Simulation summary

[PBEsol] TaNbN2 (P-6m2), (11-20) surface, 4.4 Å film: E_surf = 3.37 J/m2
[r2SCAN] Hf5In (P-62m), (10-10) surface, 14.1 Å film: E_surf = 2.23 J/m2
[PET-OMAD-S+D3(BJ) (machine-learned potential)] AlGa2B2P5 (Cm), (0 1 0) surface, thickness t = 5.3 Å: E_surf = 1.41 J/m2
[PBEsol+U+SOC] Sn2Gd (Cmcm), (0 1 0) surface, thickness t = 8.1 Å (remark: doubtful: it includes the strain energy of another functional's geometry): E_surf = 1.06 J/m2
[PBEsol] InKTe2 (I4/mcm), (1 0 0) surface, thickness t = 12.8 Å: E_surf = 0.20 J/m2
[HSE06] ZnCuBa2 (R3m), (11-20) surface, thickness t = 8.9 Å (remark: doubtful: it includes the strain energy of another functional's geometry): E_surf = 0.46 J/m2
[PBEsol] tetragonal Al3PdCe, (1 0 0) surface, thickness t = 6.4 Å: E_surf = 1.54 J/m2
[r2SCAN+SOC] TiCuGe (P63mc), (11-20) surface, thickness t = 6.1 Å (remark: doubtful: it includes the strain energy of another functional's geometry): E_surf = 1.75 J/m2
[PBEsol] β-CuRbC2, (1 1 0) surface, thickness t = 6.3 Å: E_surf = 0.14 J/m2
[SevenNet-l3i5 (machine-learned potential)] Al2Pt2Ba (I4/mmm), (1 0 1) surface, thickness t = 8.0 Å: E_surf = 0.74 J/m2
[MACE-MPA-0 (machine-learned potential)] MoTi4C4 (I4/m), (1 0 0) surface, thickness t = 10.1 Å: E_surf = 2.59 J/m2
[r2SCAN] FeNb6As2 (P-62m), (10-10) surface, thickness t = 12.2 Å: E_surf = 1.76 J/m2